[r²SCAN molecular dynamics] initially bare Si(100), with buckled dimers (p(2×2)), then modified (added Cl: 3.4 per nm²), recoil ejection of Cl from the surface, kick along the outward normal to the Cl atom, which has 1 Cl-Si bond to the surface and is outermost, 1.18 nm² cell at 0 K, one trajectory after a recoil of 5.085 eV: magnetic moment within the Cl's atomic spheres (at 10.14 fs) = 0.00 μB, magnetic moment within the Cl's atomic spheres (at 22.5 fs) = 0.00 μB, magnetic moment within the Cl's atomic spheres (at 37.86 fs) = 0.00 μB, magnetic moment within the Cl's atomic spheres (at 57.89 fs) = 0.37 μB, magnetic moment within the Cl's atomic spheres (at 81.65 fs) = 0.46 μB